Computed values

Q: What does DFT-PBE give for a free-standing 2D crystal of Hf2Sn2TeS3Se4 (strained +2% along both in-plane axes)?
A: The electron affinity is 5.63 eV.

Q: What does DFT-HSE06 give for a free-standing 2D crystal of antimony telluride (Sb2Te3)?
A: The electron affinity is 4.15 eV.

Q: What does HSE06@PBE give for a free-standing 2D crystal of Mo3S5Te (remark: doubtful)?
A: The electron affinity is 4.53 eV.

Task: estimate the PBE+D3(BJ) result for a free-standing 2D crystal of bismuth sulfide (Bi2S3).
Answer: electron affinity 5.28 eV

Q: What does DFT-PBE give for a sheet of WMoS4 (+1.5% biaxial strain in its plane)?
A: The electron affinity is 4.33 eV.

Task: estimate the HSE06@PBE result for a free-standing 2D crystal of ordered WS0.5Se1.5 (uniaxial ΔL/L0 = -0.8% along the in-plane direction orthogonal to a shortest lattice vector) (remark: doubtful).
Answer: electron affinity 3.44 eV

Task: estimate the DFT-PBEsol result for a free-standing 2D crystal of InGaSe3 (remark: doubtful).
Answer: electron affinity 5.70 eV

Task: estimate the WC result for a sheet of CdI2 (+1.5% biaxial strain in its plane).
Answer: electron affinity 3.78 eV

Q: What does DFT-HSE06 give for a free-standing 2D crystal of ScSbSeTe2 (uniaxial strain εxx = +1%, x ∥ shortest lattice vector) (remark: doubtful)?
A: The electron affinity is 5.00 eV.

Task: estimate the HSEsol result for a free-standing 2D crystal of CrAsS4 (remark: not the ground state).
Answer: electron affinity 5.24 eV

Task: estimate the r2SCAN+rVV10 result for a free-standing 2D crystal of indium monotelluride (InTe).
Answer: electron affinity 3.74 eV

Q: What does DFT-PBEsol give for a free-standing 2D crystal of LiGaSSe (remark: doubtful)?
A: The electron affinity is 5.21 eV.

Q: What does rev-vdW-DF2 give for a free-standing 2D crystal of WMoSe3Te (uniaxial strain εxx = +1.5%, x ∥ shortest lattice vector) (remark: doubtful)?
A: The electron affinity is 4.18 eV.

Q: What does DFT-PBE give for a free-standing 2D crystal of ordered GaSe0.5S0.5 (remark: doubtful)?
A: The electron affinity is 4.13 eV.

Q: What does PBE0@PBE give for a sheet of ZrSn2PtSe8 (+1.5% biaxial strain in its plane)?
A: The electron affinity is 5.06 eV.

Task: estimate the DFT-r2SCAN result for a free-standing 2D crystal of Sn2NBr (uniaxial ΔL/L0 = +1.6% along the in-plane direction orthogonal to a shortest lattice vector).
Answer: electron affinity 4.76 eV